α-cristobalite SiO<sub>2</sub>(101) surface with 4.9 NH<sub>2</sub> groups per nm², surface O atom (bonded to 2 Si; 1.9 Å below the surface's top heavy atom; one of 20 alike)
functional: r²SCAN+rVV10
remark: one of several forms of this termination; the surface is metastable, as it has a lower form
interatomic distance between bonded O and Si atoms: 1.62 Å